Computed values

r²SCAN run on Na2ThF6 (P-31m) (remark: doubtful) finished: hole mass (harmonic mean over directions) = 7.993 m_e
AM05 run on In4GaP4As (Imm2) finished: hole mass (harmonic mean over directions) = 0.126 m_e
HSE run on Na2AgTl3S6 (C2/m) finished: hole mass (harmonic mean over directions) = 0.472 m_e, highest zone-centre vibration of the computed cell = 267.7 cm⁻¹
r²SCAN run on In4Ga4Al4P11N (Fmm2) finished: hole mass (harmonic mean over directions) = 0.307 m_e, energy of mixing from InGaAlN3 and InGaAlP3 in the Pmm2 structure = 43.36 meV/atom
SG4 run on BeZnCd2SeTe3 (Cm) finished: hole mass (harmonic mean over directions) = 0.235 m_e, energy of mixing from BeZn3SeTe3 and BeCd3SeTe3 in the Cm structure = 6.735 meV/atom
GGA-PBEsol run on MgV2O5 (Cmcm) (remark: doubtful) finished: hole mass (harmonic mean over directions) = 4.799 m_e
GGA-PBEsol run on KLi2Sb (Pmmn) finished: hole mass (harmonic mean over directions) = 0.343 m_e, shear modulus (Hill average) = 11.69 GPa, Young's modulus (Hill average) = 28.69 GPa, highest zone-centre vibration of the computed cell = 398.2 cm⁻¹, Poisson's ratio (Hill average) = 0.227, longitudinal speed of sound in a polycrystal = 3.501 km/s
r2SCAN+rVV10 run on CdMn2Br6 (C2/m) (remark: doubtful) finished: hole mass (harmonic mean over directions) = 1.744 m_e
PBEsol+D3 run on CsClF2 (C2/m) (remark: doubtful) finished: hole mass (harmonic mean over directions) = 6.162 m_e
r2SCAN+D4 run on BaAgI3 (C2/m) finished: hole mass (harmonic mean over directions) = 0.683 m_e
HISS run on zirconia (ZrO2) (Pbcn) finished: hole mass (harmonic mean over directions) = 1.993 m_e, shear modulus (Hill average) = 76.69 GPa, Young's modulus (Hill average) = 200.1 GPa, Poisson's ratio (Hill average) = 0.305, longitudinal speed of sound in a polycrystal = 7.013 km/s, transverse speed of sound in a polycrystal = 3.717 km/s [observed: ZrO2 (baddeleyite, P21/c): shear modulus = 97 GPa; ZrO2 (phase not stated): Young's modulus = 210 GPa (ceramic), Poisson's ratio = 0.31 (298 K), longitudinal speed of sound = 7020 m/s, or 7.02 km/s (ceramic, sample density 5.70 g/cm3), transverse speed of sound = 3660 m/s, or 3.66 km/s (ceramic, sample density 5.70 g/cm3)]
r2SCAN+D3(BJ) run on Sb2S2Te (R3m), 2D sheet, 1 layer finished: hole mass (harmonic mean over directions) = 0.541 m_e
r2SCAN+D3(BJ) run on AsSe2 (C2/m), 2D sheet, 3 layers finished: hole mass (harmonic mean over directions) = 0.183 m_e
DFT-LDA run on Ba3SeTe2 (P-3m1) finished: hole mass (harmonic mean over directions) = 0.401 m_e
r²SCAN run on Cd2Hg2SSe3 (Amm2) (remark: doubtful: the gap is so narrow that the bands may be inverted) finished: hole mass (harmonic mean over directions) = 0.091 m_e
r²SCAN run on Na3LiCa4Tl4Sn4 (P-43m) (remark: doubtful: the gap is so narrow that the bands may be inverted) finished: hole mass (harmonic mean over directions) = 0.092 m_e
r²SCAN run on Ba5Se4Te (Immm) finished: hole mass (harmonic mean over directions) = 0.559 m_e
HLE17 run on MgHgSi2P4 (I-4) (remark: doubtful) finished: hole mass (harmonic mean over directions) = 0.421 m_e
DFT-LDA run on NaLiPb2S3 (Cm) finished: hole mass (harmonic mean over directions) = 1.191 m_e
GGA-PBEsol run on Mg4ZnCd5Se8Te2 (Cm) finished: hole mass (harmonic mean over directions) = 0.410 m_e, energy of mixing from Mg2Zn3Se4Te and Mg2Cd3Se4Te in the R3m structure = 2.149 meV/atom
rVV10 run on Cs2BaCd2O4 (C2/m) (remark: doubtful) finished: hole mass (harmonic mean over directions) = 1.896 m_e
r2SCAN+D3(BJ)-ATM run on CsRbHg3Sn2S8 (P1) (remark: doubtful) finished: hole mass (harmonic mean over directions) = 1.264 m_e
DFT-LDA run on InGa4P5 (R3m) finished: hole mass (harmonic mean over directions) = 0.209 m_e
HSE run on Cs2KMoBr4Cl2 (I4/mmm) (remark: doubtful) finished: hole mass (harmonic mean over directions) = 2.908 m_e
optB88-vdW run on Y2In2SeS5 (Cm) finished: hole mass (harmonic mean over directions) = 0.699 m_e
WC run on Na3Ba3SbBi2 (P-62m) finished: hole mass (harmonic mean over directions) = 0.157 m_e
optPBE-vdW run on Ba4SbI5 (C2/m) finished: hole mass (harmonic mean over directions) = 0.726 m_e
HSE run on RbInSeS (P2/m) finished: hole mass (harmonic mean over directions) = 0.665 m_e, energy of mixing from RbInS2 and RbInSe2 in the R-3m structure = 13.72 meV/atom
GGA-PBEsol run on BaHfWN4 (P21/m) (remark: doubtful) finished: hole mass (harmonic mean over directions) = 1.289 m_e
mBJ run on K2RbTlCd2Si2S8 (P222) finished: hole mass (harmonic mean over directions) = 2.173 m_e
r²SCAN run on MgZn2S2Te (Imm2) finished: hole mass (harmonic mean over directions) = 0.593 m_e
GGA-PBEsol run on cadmium metastannate (CdSnO3) (R3c) finished: hole mass (harmonic mean over directions) = 2.068 m_e, shear modulus (Hill average) = 72.12 GPa, Young's modulus (Hill average) = 188.7 GPa, elastic constant C11 = 297.4 GPa, elastic constant C12 = 144.5 GPa